First-principles data

[HSE06 + spin-orbit coupling] ZnVO3F [P21/m], holes: absolute Seebeck coefficient S(T = 300 K) at doping level N = 1e+18 cm⁻³ = 809 μV/K, absolute Seebeck coefficient S(T = 300 K) at doping level N = 1e+19 cm⁻³ = 610 μV/K, absolute Seebeck coefficient S(T = 300 K) at doping level N = 1e+20 cm⁻³ = 412 μV/K, absolute Seebeck coefficient S(T = 300 K) at doping level N = 1e+21 cm⁻³ = 218 μV/K